{"compound": "Cd5Mg2Te7", "space_group": "R3m", "method": "DFT-PBEsol", "calculated minimum vertical band gap [eV]": 0.945}